Calculated properties

Compound	Method	Remark	Ed (hopping, easiest direction) [eV]	Exchange diffusion barrier with a surface atom [eV]
single Co adatom on Ru-substituted Cu(100) (Ru in 1/4 of the top layer)	DFT (PBEsol)	not checked against measurements; the added element's arrangement is assumed	1.149	0.792